Computed values

AlAsO4 (P3121), interstitial H, in the growth that favours it most by r²SCAN with HSE06 band edges => formation energy in the +1 charge state with the Fermi level at the valence band maximum -2.15 eV, formation energy in the 0 charge state with the Fermi level at the valence band maximum 2.01 eV, formation energy in the -1 charge state with the Fermi level at the valence band maximum 6.34 eV